Computed values

Q: What does optB88-vdW//r²SCAN+rVV10 give for H2O adsorbed on a full inhibitor layer of 2,2,6,6-tetramethyl-3,5-heptanedione (enol) (bound by Hthd + OH* → C11H19O2* + H2O; 1.7 per nm²) on amorphous HfO$_{2}$ film surface with an areal OH density of 6.7/nm² (1.19 nm² surface unit cell) (remark: r2SCAN+rVV10 missed its lab check on layers' densities and losses; one patch of a glass that a learned potential made)?
A: The E$_{ads}$ of the molecule (negative = bound) is -1.12 eV.